Calculated properties

RbNaMgO$_{2}$ [No. 15], +3% biaxial strain in the (001) plane | MACE-MPA-0 (machine-learned potential) | average volume per atom: 17.2 Å3/atom
NiAs-type RhBi | PBEsol | B$_{0}$: 132 GPa
MgTaZn$_{2}$ [No. 225] | r2SCAN | average volume per atom: 16.1 Å3/atom
Cd$_{2}$SnSeS$_{3}$ [No. 8] | r2SCAN (remark: doubtful) | harmonic mean of the directional hole effective masses: 0.563 m_0
thortveitite (Sc2Si2O7) [C2/m] | r2SCAN | direction-averaged optical dielectric constant: 3.335 | direction-averaged n(0): 1.826; vs experiment: refractive index = 1.803 (at 589 nm, greatest principal value)
B3Al2P2Sb3 [R3m] | r2SCAN | ρ: 4.450 g/cm3 | mean nearest-neighbour (NN) spacing: 2.237 Å | lattice parameter along the a axis: 3.772 Å | unit-cell parameter c: 46.68 Å | average B-site bond length (4 nearest neighbors): 2.273 Å
MgPtAgIn [No. 216], on the lattice of MgPtCuIn | rSCAN | density of states N(E) averaged over approximately E$_{F}$ ± 0.2 eV: 0.263 states/eV per atom | average electron speed at the Fermi level: 12.67 10⁵ m/s
Cs$_{2}$SbOCl$_{5}$ [No. 107] | HSE06 | calculated smallest direct gap: 2.893 eV
ZrPtZn [No. 189] | HSE06 | E$_{f}$: -0.94 eV per atom
RbBa$_{2}$O$_{6}$At [No. 148] | PBEsol | calculated smallest direct gap: 1.788 eV
Ti2AuNiAl2 [P-6m2] | PBEsol | elastic constant C$_{33}$: 185.5 GPa | elastic constant C$_{44}$: 47.40 GPa | direction-averaged ω$_{p}$: 4.316 eV | in-plane Drude plasma frequency: 2.566 eV | unscreened plasma frequency along c: 6.536 eV | ⟨ρλ⟩ (orientational average): 9.559 10⁻¹⁶ Ω m²
Y$_{2}$AsO$_{2}$ [No. 139] | SCAN+rVV10 | E$_{f}$: -3.04 eV per atom